crystal  symmetry  system  method  remark  result
gas-phase reaction Zr(SH)4 → Zr(SH)3 + SH  -  -  ωB97M-V//PBE0-D3(BJ)  not checked against measurements  reaction enthalpy for bond cleavage at 298 K 368.3 kJ/mol; reaction Gibbs free energy at 298 K and 1 bar 319 kJ/mol; reaction Gibbs free energy at 500 K and 1 bar 285 kJ/mol; reaction Gibbs free energy at 700 K and 1 bar 250 kJ/mol
wurtzite Al0.75Sc0.25N alloyed with Ca and Hf at 4.17% and 4.17% of the cation sites, respectively  -  fully relaxed, single Al32Sc12Hf2Ca2N48 SQS  r2SCAN+rVV10  -  density 3.735 g cm⁻³; effective polar optical phonon frequency in the plane normal to c 602 1/cm; effective polar phonon frequency (∥ c) 490 1/cm
surface decomposition of TaF4* to TaF3* + F* on the Al termination of Al3Ta(110)  -  -  harmonic transition-state theory on r2SCAN+rVV10//rev-vdW-DF2  the same calculation in rev-vdW-DF2 missed its lab check on barriers  200 °C forward rate constant, log10(k/s⁻¹) 6.2; 300 °C forward rate constant, log10(k/s⁻¹) 7.3; 400 °C forward rate constant, log10(k/s⁻¹) 8.1; 300 °C reverse rate constant per site at unit coverages, log10(k/s⁻¹) 10.6
Mo(OH)* ⟶ Mo* + OH* dissociation on the Si-terminated (110) facet of Mo3Si  -  -  optB88-vdW//rev-vdW-DF2  this method puts whole depositions too far uphill  surface reaction energy ΔE, each adsorbate in its own cell 0.54 eV
methylated a-SiO2 representing SiOCH, with surface densities of 2.8 nm⁻² for Si-CH3 and 1.4 nm⁻² for OH  -  reaction O-H* + Ru(PhEt)(Et-chd) → O-Ru(Et-chd)(PhEt·H)* (Ru(PhEt)(Et-chd) = (1-ethyl-1,4-cyclohexadiene)(ethylbenzene)ruthenium), cell footprint 1.45 nm², gas pressure set to 10 Pa  transition-state theory on optB88-vdW//r2SCAN+rVV10  r2SCAN+rVV10 missed its lab check on sticking probabilities; a lower path may exist; one patch of a glass that a learned potential made; the product can fall back, so it assumes a further step that takes 1 s; the slab may have a lower form; with estimated vibrations  log10 of net reaction events per site per second at 150 °C, disregarding competing reactions -9.8; log10 of net reaction events per site per second at 250 °C, disregarding competing reactions -11.0; log10 of net reaction events per site per second at 350 °C, disregarding competing reactions -11.8; log10 of net reaction events per site per second at 450 °C, disregarding competing reactions -12.4
InGaZnO4 (amorphous)  -  Ga atom (bonded to 4 O; 3.54 Å from the defect) at interstitial H (charge -1; as a hydroxyl; nearest metals Ga at 2.4 Å, Zn at 2.6 Å, In at 2.8 Å, Ga at 3.1 Å and Zn at 3.3 Å)  LAK on r2SCAN geometries  such values missed their lab check; a learned potential made the glass; metals trap two of the electrons, and in HSE06 such forms are almost never as stable as charge +1; includes a lasting rearrangement of the glass  quadrupole interaction constant C_Q of the ⁷¹Ga nucleus 25.1 MHz
ZrHfO4  Cmmm  Bi_Zr center  r2SCAN with HSE06 band edges  this method missed its lab check on levels  zero-phonon line for electron capture in charge state +1 3.23 eV; E_rel (e⁻ capture at q = +1) 1.15 eV; average phonon energy for electron capture in charge state +1 80 meV; lower bound on the Huang–Rhys factor S for electron capture in charge state +1 14.5; classical NMP barrier (e⁻ capture, initial charge state +1) 0.94 eV; free-to-bound emission linewidth at 300 K (electron capture in charge state +1) 0.75 eV
gas-phase dissociation Ir(MeCp)(C4H6) → Ir(C4H6) + MeCp  -  ligand: butadiene  B2GP-PLYP-D3(BJ)//ωB97X-D3(BJ)  not checked against measurements  bond dissociation energy D_0 5.75 eV
amorphous In-Ga-O with In:Ga = 3:1  -  O atom (bonded to 4 In; 2.34 Å from the defect) at an O vacancy (charge +2; the missing O was bonded to 4 In; nearest metals In at 2.4 Å, In at 2.5 Å, In at 2.6 Å, In at 3.1 Å and In at 3.2 Å)  LAK on r2SCAN geometries  such values missed their lab check; a learned potential made the glass; includes a lasting rearrangement of the glass  C_Q(¹⁷O) -1.76 MHz
HCl adsorbed on the Mo(110) surface precovered with 8.0 × 10^14 N atoms/cm²  -  in-plane cell area 1.12 nm²  r2SCAN+rVV10//rev-vdW-DF2  the same calculation in rev-vdW-DF2 missed its lab check on clean surfaces; an adsorbed state may be short-lived; it binds differently on the clean surface  E_ads − E_ads(clean surface), positive if weaker 0.06 eV
bare (0001) face of ruthenium  -  reaction Mo(NtBu)2(NMe2)2 → Mo(NtBu)(NMe2)2* + NtBu* (Mo(NtBu)2(NMe2)2 = bis(tert-butylimido)bis(dimethylamido)molybdenum), cell footprint 1.57 nm², gas pressure set to 10 Pa  transition-state theory on rev-vdW-DF2//r2SCAN+rVV10  this method missed its lab check on sticking probabilities; other bonds change too; with estimated vibrations  log10 of net reaction events per site per second at 150 °C, disregarding competing reactions 4.2; log10 of net reaction events per site per second at 250 °C, disregarding competing reactions 4.1; log10 of net reaction events per site per second at 350 °C, disregarding competing reactions 4.1; log10 of net reaction events per site per second at 450 °C, disregarding competing reactions 4.0
gaseous ZrCp2Cl2  -  name: dichlorobis(cyclopentadienyl)zirconium  ωB97M-V//ωB97X-D3(BJ)  -  C 2p contribution to the hole orbital after ionisation without geometry relaxation 72 %; Cl 3p contribution to the hole orbital after ionisation without geometry relaxation 20 %; Zr 4d contribution to the hole orbital after ionisation without geometry relaxation 6 %; RMS radius of the orbital vacated by vertical ionization 2.6 Å
hydroxylated α-Al2O3(0001), with 15.3 bridging OH per nm²  -  reaction O-H* + SiH2Cl2 → O-SiH2Cl* + HCl (first ligand exchange), 1.37 nm² cell  RPBE//r2SCAN+rVV10  r2SCAN+rVV10 missed its lab check on barriers  activation barrier from the adsorbed state 0.57 eV; transition-state energy relative to the separated reactants 1.04 eV; reverse barrier (from the adsorbed state) 0.16 eV; overall kinetic barrier for reaction and desorption (largest cumulative climb between any state and a later one) 1.04 eV
elementary step CH3CCH* → CH2CCH* + H* on the Si-terminated (011) surface of PtSi (axes b < a < c)  -  -  optB88-vdW//rev-vdW-DF2  not checked against measurements  surface reaction energy ΔE, each adsorbate in its own cell 0.40 eV
bare RuAl(110) surface  -  surface Ru atom (bonded to 6 Al and 4 Ru, and to N of the adsorbate; 0.2 Å above the adsorbate-free surface's top heavy atom; one of 2 alike) beside intact adsorbed Zr(NMe2)4, adsorption density 1.00 nm⁻²  RPBE ΔSCF on r2SCAN+rVV10 geometries  its lab check passed, but had no case like this  binding energy offset of the ruthenium 3d5/2 photoemission peak from the substrate's own peak 0.30 eV
beta-Si3N4  P63/m  vacancy of N next to a vacancy of Si, on the N site with 3 Si neighbours at a mean 1.73 Å, net spin 1 μB at charge -2 and 0 μB at charge -3  HISS  one charge is never the lowest (negative U); this method missed its lab check  charge-state transition level (3-/2-) referenced to the VBM 2.94 eV; charge-state transition level (3-/2-) under the CBM 3.69 eV
Si2N2O  Cmc2_1  N_O center, charge state +1, S = 1, approximately Cs symmetry  r2SCAN on HSE06 geometries  HSE06, which gave the structure, may spread the hole too far  total spin-up minus spin-down population of the N atoms 1.98 electrons; total spin-up minus spin-down population of the O atoms 0.05 electrons; total spin-up minus spin-down population of the Si atoms -0.03 electrons
ZrO2  P42/nmc  interstitial B  DD-RSH-CAM  -  B–O nearest-neighbour bond length for charge +3 1.47 Å; B–O nearest-neighbour bond length for charge -1 1.47 Å
Li adatom on suspended graphene containing a divacancy (DV)  -  adsorbed state, 70-atom supercell of the sheet  r2SCAN+rVV10  -  E_vac − E_F on the atom's side 4.03 eV
elementary step HCO* + * → CO* + H* on Co(0001)  -  -  rev-vdW-DF2  the saddle is mainly another motion than the bond's breaking  breaking C-H bond distance at the TS 1.12 Å; rigid-slab imaginary frequency at the first-order saddle point, given as a positive number 170 1/cm; Bader charge on the adsorbate in the transition state (net) -0.59 e; zero-point energy contribution to the forward activation barrier -0.06 eV
Ta(NH2)(HI)I3(ads) on nitrogen-terminated ε-TaN(10-11)  -  -  r2SCAN+rVV10//rev-vdW-DF2  the same calculation in rev-vdW-DF2 missed its lab check; some starts fell apart, so it may be short-lived  formation energy taking Ta(s), HI(g), NH3(g) and H2(g) as the reference states -8.12 eV
unsupported (001) slab of rutile TiO2 (space group P42/mnm) containing 16 cation layers  -  clean surface  LDA on r2SCAN+rVV10 geometries  not checked against measurements  surface energy σ (mean of both faces) 1.63 J m-2; magnitude of the vacuum-level offset between the two faces 0.01 eV
hydroxylated monoclinic HfO2(-111) slab carrying 2.3 bridging and 2.3 terminal OH groups per square nanometer  -  band of the O-H stretch of hydrogen-bonded OH bonded to two Hf (the higher in wavenumber of 2 such; one mode per cell) at the reacting site before the step (O)2HfCl2* + H2O → (O)2HfCl(OH)* + HCl (earlier: HfCl4 binds at O-H and loses Cl as HCl, then the grafted group loses Cl as HCl to another O-H), in-plane cell area of 1.3 nm²  r2SCAN+rVV10  such values missed their lab check in r2SCAN+rVV10; rough for a hydrogen-bonded group  Morse-estimated fundamental ν_01 3243 1/cm
gas-phase dissociative ionization e⁻ + NbCl4(NHMe) → NbCl4⁺ + NHMe + 2 e⁻  -  -  r2SCAN-D4//ωB97X-D3(BJ)  not checked against measurements  thermodynamic threshold (T = 0 K) 10.20 eV